Task: estimate the DFT (PBEsol) result for a neutral calcium monovacancy (V_Ca) (site 2 of 2) in Ca4 Ge1 N8 Sn3 (space group R-3m) (supercell of 32 atoms).
Answer: total magnetization of the cell 1.966 Bohr magnetons and highest spin moment of any atom 0.178 Bohr magnetons

Q: What does DFT (PBEsol) give for a neutral N vacancy (site 3 of 3) in WMo5N3 (space group P3m1) (36-atom cell)?
A: The DOS within ~0.4 eV of EF is 0.620 states/eV per atom.

Task: estimate the DFT (PBEsol) result for a gadolinium-on-yttrium substitution (Gd_Y) (site 2 of 2) in hexagonal yttrium indate (space group P6_3cm) (substitution level 1/6).
Answer: total magnetization of the cell 7 Bohr magnetons and highest spin moment of any atom 6.868 Bohr magnetons

Task: estimate the r²SCAN+rVV10 result for Fe1 Ni6 (space group R-3).
Answer: DOS within ~0.2 eV of EF 0.998 states/eV per atom, electron spin polarization in an energy window around EF -70.42 % and highest spin moment of any atom 3.146 Bohr magnetons

Task: estimate the BEEF-vdW result for neutral antisite titanium on the aluminum sublattice (Ti_Al) (next to 3 Al, 1 Cu and 8 Ti) in Al3 Cu2 Ti5 (space group P-1) (pure-element reservoirs, 30-atom supercell) (remark: doubtful: it includes the strain energy of another functional's geometry).
Answer: formation energy E_f 1.09 eV

Task: estimate the r2SCAN meta-GGA result for the (001) surface of CuWO4 (space group P21/c) (5.3 Å film) (remark: not the ground state).
Answer: magnetic moment per atom 0.17 μB/atom

Task: estimate the DFT (PBEsol) result for a neutral chlorine monovacancy (V_Cl) (site 2 of 2) in As1 Cl5 Fr2 (space group I4mm) (supercell of 32 atoms).
Answer: total magnetization of the cell 1 Bohr magnetons and highest spin moment of any atom 0.331 Bohr magnetons

Task: estimate the DFT (PBEsol) result for a (100)-oriented slab of Ca1 O3 V1 (slab thickness of about 8 Å).
Answer: magnetic moment per atom 0.15 μB/atom

Q: What does r²SCAN+SOC give for the (101) surface plane of Al5 La1 Y4 (space group P4/mmm) (slab thickness = 10.6 Å)?
A: The work function Φ is 3.40 eV.

Task: estimate the HSE06 hybrid DFT result for an aluminum-on-germanium substitution (Al_Ge) in dicobalt germanide (space group P4/nmm) (substitution level 1/8) (remark: doubtful).
Answer: substitution energy 0.14 eV

Task: estimate the PET-OMat-S (machine-learned potential) result for As3 P2 Sb1 Sc6 (space group C2/m).
Answer: formation energy from the elements -1.31 eV per atom

Task: estimate the DFT (PBEsol) result for a molybdenum-on-silicon substitution (Mo_Si) in beta-lutetium disilicate (substitution level 1/6).
Answer: total magnetization of the cell 2 Bohr magnetons and highest spin moment of any atom 1.011 Bohr magnetons

Q: What does SevenNet-l3i5 (machine-learned potential) give for the (10-11) surface of Fe8Al3 (space group R-3m) (6.9 Å film)?
A: The surface formation energy is 1.97 J m-2.

Task: estimate the r2SCAN meta-GGA result for the (010) surface plane of As2 Nb3 P1 (space group Imm2) (slab thickness = 10.2 Å).
Answer: mean nearest-neighbour (NN) spacing 2.528 Å, geometric slab thickness excluding atomic radii 8.777 Å and smallest interatomic separation 2.411 Å

Q: What does r2SCAN meta-GGA give for the (110) surface plane of Mn5 Nb1 V4 (space group P4/mmm) (slab thickness = 6.1 Å) (remark: doubtful)?
A: The DOS within ~0.2 eV of EF is 0.779 states/eV per atom, the electron spin polarization in an energy window around EF is -15.66 % and the highest spin moment of any atom is 3.179 Bohr magnetons.

Q: What does SevenNet-0 (machine-learned potential) give for the (110) surface plane of Ca2 Ir2 La3 (space group C2/m) (slab thickness = 7.5 Å)?
A: The surface formation energy is 0.61 J m-2.

Task: estimate the r2SCAN meta-GGA result for a lanthanum-on-yttrium substitution (La_Y) in Sb3 Sc2 Y3 (space group P6_3/mcm) (16.7% La doping).
Answer: a-axis lattice constant 8.829 Å, c 6.180 Å, average distance from the dopant site to its 15 nearest neighbors 3.593 Å and atomic volume change ΔΩ/Ω0 2.237 %

Q: What does HSE06+D3(BJ) give for a sheet of Re2S3Se (space group P-1) (1 layer)?
A: The electron affinity (EA) is 4.31 eV.

Q: What does DFT (PBEsol) give for half-Heusler LuPdBi (space group F-43m)?
A: The V/N is 23.5 Å3/atom.

Q: What does BEEF-vdW give for S4 Se2 Sn2 V1 (space group C2/m) (remark: doubtful: the cells may differ in a second way, such as a distortion that only some of them made, so their differences needn't come from the stated change)?
A: The computed E_gap is 0.00 eV.

Task: estimate the r²SCAN+SOC result for B1 C3 Ga4 Zr8 (space group R-3m).
Answer: DOS within ~0.4 eV of EF 0.404 states/eV per atom

Task: estimate the r2SCAN meta-GGA result for neutral antisite indium on the palladium sublattice (In_Pd) (site 1 of 4) in Cu1 In2 Pd9 (space group P4/mmm) (supercell of 24 atoms).
Answer: mean outward displacement of first-shell atoms from the defect site 0.008 Å and maximum change in position of a host atom 0.029 Å

Q: What does r2SCAN meta-GGA give for the (100) surface plane of Pb2 Se1 Te1 (space group Pmn2_1) (slab thickness = 11.1 Å)?
A: The surface formation energy is 0.35 J m-2.

Task: estimate the DFT (PBEsol) result for the (11-20) surface plane of Ba1 O6 Pt1 Ru1 (space group P312) (slab thickness = 7.9 Å).
Answer: DOS within ~0.2 eV of EF 0.509 states/eV per atom, electron spin polarization in an energy window around EF -11.48 % and highest spin moment of any atom 0.598 Bohr magnetons

Task: estimate the optB88-vdW result for a sulfur-on-nitrogen substitution (S_N) (site 2 of 2) in N1 Nb1 Ta1 (space group Cm) (11.1% S doping).
Answer: DOS within ~0.4 eV of EF 0.501 states/eV per atom

Task: estimate the r²SCAN+SOC result for Hf5 N5 Ti1 (space group C2/m).
Answer: DOS within ~0.4 eV of EF 0.383 states/eV per atom

Q: What does DFT (PBEsol) give for the (11-20) surface of In3AlN3P (space group P3m1) (8.9 Å film)?
A: The computed E_gap is 0.20 eV.

Q: What does HISS give for the (101) surface plane of Ag2 Be1 I4 (space group I-42m) (slab thickness = 16.7 Å) (remark: doubtful: it includes the strain energy of another functional's geometry)?
A: The surface formation energy is 0.08 J m-2.

Task: estimate the r²SCAN+D3(BJ)+SOC result for a titanium-on-hafnium substitution (Ti_Hf) in Hf1 Sn1 Zr1 (space group P31m) (substitution level 1/9) (remark: doubtful: it includes the strain energy of another functional's geometry).
Answer: substitution energy -0.01 eV

Task: estimate the TASK result for the (010) surface plane of magnesium orthogermanate (space group Pbam) (slab thickness = 13.5 Å).
Answer: computed minimum direct band gap 5.271 eV
Experimentally, Mg2GeO4 (spinel, Fd-3m) has an optical gap of 5.1 eV (film, spectroscopic ellipsometry).

Q: What does r²SCAN+D4 give for Cs1 Sb1 Sr1 (space group P4/nmm)?
A: The directional harmonic mean hole mass ⟨1/mh*⟩⁻¹ is 1.091 m0.

Task: estimate the DFT-LDA result for Ba3 O6 V1 (space group Cmc2_1).
Answer: highest spin moment of any atom 0.469 Bohr magnetons